Simulation summary

Within DFT (r2SCAN), an In atom (neighbours O at 2.02, 2.04, 2.16 and 2.38 Å; H at 1.78 Å; nearest metal Zn at 3.11 Å; 1.78 Å from the defect) at an O vacancy holding two H (charge 0; as two H on metals; the missing O was bonded to 3 In; nearest metals In at 2.1 Å, In at 2.2 Å, In at 2.2 Å, In at 3.0 Å and In at 3.4 Å) in amorphous In-Ga-Zn-O (In:Ga:Zn = 4:1:1) (remark: not checked against measurements; a learned potential made the glass; with the core hole its sign may differ) is found to have an initial-state contribution to the In 1s binding energy shift from the average over In atoms in the defect-free film of 0.07 eV and an initial-state ΔBE(In 1s) vs. the same atom without the defect of 0.21 eV.